1. tetragonal ordered InP0.2Sb0.8 [I-4, no. 82]: PBEsol shear modulus (Hill average) 22.27 GPa, Young's modulus (Hill average) 57.62 GPa, elastic constant C11 71.38 GPa, elastic constant C12 31.28 GPa, elastic constant C13 36.62 GPa, elastic constant C33 66.63 GPa
2. cubic Ta3VPt4Al4 [P-43m, no. 215]: PET-OMat-S (machine-learned potential) shear modulus (Hill average) 69.68 GPa, Young's modulus (Hill average) 184.2 GPa, highest zone-centre vibration of the computed cell 328.7 cm⁻¹, energy of mixing from TaPtAl and VPtAl in the F-43m structure 4.379 meV/atom, Poisson's ratio (Hill average) 0.322, longitudinal speed of sound in a polycrystal 4.852 km/s